Formula  System  Method  Remark  Distortion energy of the surface on adsorption [eV]  Adsorbate preparation energy [eV]  Interaction energy of adsorbate and substrate frozen in their adsorbed geometries [eV]  E_ads,nl (nonlocal dispersion part of the adsorption energy) [eV]
MeSO3H adsorbed on β-Si3N4(0001) with 6.0 NH2 and 6.0 NH per nm²  adsorbed as the whole molecule, 0.67 per square nanometre  r2SCAN+rVV10  at best metastable, as a reacted form is lower in r2SCAN+rVV10  0.03  0.01  -0.57  -0.23
thiophene adsorbed on amorphous HfO2 with 6.7 OH per nm²  coverage 0.84 per nm², intact  r2SCAN+rVV10  one small patch, and a learned potential made the glass  0.04  0.01  -0.83  -0.44